{"formula": "zinc-blende GaP", "sg": "F-43m", "case": "vacancy of Ga next to a vacancy of P, charge +2, spin 1, about Cs symmetry, nucleus: Ga with 4 P at 2.35 to 2.37 Å, 4.43 Å from the atom with the most spin, mean of 2 alike", "xc": "HSE06", "remark": "the isotropic part lacks core polarization", "principal value of A(⁶⁹Ga) closest to zero [MHz]": -20.2, "⁶⁹Ga A-tensor eigenvalue of intermediate magnitude [MHz]": -22.0, "⁶⁹Ga principal hyperfine coupling constant (largest in magnitude) [MHz]": -23.3}
{"formula": "the gas-phase dissociative electron attachment e⁻ + RuMe3 → RuMe2⁻ + CH3", "xc": "PBE0-D3(BJ)//ωB97X-D3(BJ)", "remark": "not checked against measurements; a ground state's spin is unsure", "thermodynamic energy threshold E_thr at 0 K [eV]": 1.60}
{"formula": "bilayer of WSSe (Se-W-S from the bottom) on MoSe2 sliding from AbA BaB to AbA CbC stacking", "case": "sites lettered from the bottom, anions in capitals, strained to a common lattice", "xc": "optB86b-vdW", "remark": "not checked against measurements; sensitive to the choice of valence shells", "interlayer binding energy (BE) for the stacking sequence AbA BaB [meV Å⁻²]": 25.34, "barrier height ΔE for sliding out of the AbA BaB registry [meV per unit cell]": 28.90, "interlayer slip barrier per unit area from the AbA BaB-stacked structure [meV Å⁻²]": 3.142, "sliding energy barrier from AbA CbC stacking [meV per unit cell]": 2.80, "peak interfacial shear stress for layers sliding out of the AbA BaB configuration [MPa]": 644}
{"formula": "amorphous organosilicate dielectric (SiCOH) averaging 0.33 methyl groups per silicon atom (simulated as Si₃₀C₁₀O₅₅H₃₀)", "case": "one HF molecule, at one cell's bottleneck, centred 2.5 Å from the nearest atom of the undisturbed glass, closest contact H to O 2.26 Å", "xc": "rev-vdW-DF2 on r²SCAN+rVV10 geometries", "remark": "not checked against measurements; the glass is a bond-switching model; a lower path may be missing", "Ea for permeation (highest transition state on the easiest route through the glass vs. the free gas) [eV]": -0.21, "migration energy Em (deepest site to the peak of the lowest-barrier path across the glass) [eV]": 0.31}
{"formula": "supported Ir_6 cluster on bare β-phase Mo₂N(001)", "case": "unreacted with the surface", "xc": "RPBE", "remark": "the same calculation in r2SCAN+rVV10 missed its lab check; rests on an intact structure that is metastable against reacting with the surface; the flat form isn't level", "energy of the heaped or upright form less the flat-lying form [eV]": 0.20}
{"formula": "AlN", "sg": "F-43m", "case": "Sn on N's site at the intrinsic stacking fault on (111), charge -1, relative to its site in the bulk on the polar fault's lower-energy side", "xc": "r²SCAN (VASP)", "remark": "not checked against measurements; uncertain by about 0.02 eV from the potential step across the fault", "E_site (hexagonal stacking, 0.3 Å from the fault midplane toward the anion face) [eV]": 0.602, "segregation energy in a hexagonally stacked layer 2.2 Å from the fault centre towards the cation face [eV]": 0.621, "site energy at 2.8 Å from the fault center toward the anion face (cubic stacking) [eV]": 0.144, "relative energy of the site with local cubic stacking 4.7 Å from the fault midplane on the cation-face side [eV]": 0.435, "relative energy of the site with local cubic stacking 12.3 Å from the fault midplane on the cation-face side [eV]": 0.526}
{"formula": "polar orthorhombic (Pca21) Hf0.5Zr0.5O2 with Si on 6.25% of the cation sites", "case": "clamped to the polar phase's (001) plane at +2% biaxial strain, in its own lowest orientation, one quasi-random Hf15Zr15Si2O64 cell", "xc": "GGA-PBEsol", "remark": "not checked against measurements", "relative phase energy with the monoclinic film taken as zero [meV per formula unit]": 66.2}
{"formula": "surface decomposition of PH₃* to PH₂* + H* on the Si termination of CoSi₂(111)", "xc": "rev-vdW-DF2", "remark": "not checked against measurements", "reaction energy E_rxn, non-interacting separate adsorbates [eV]": -0.15}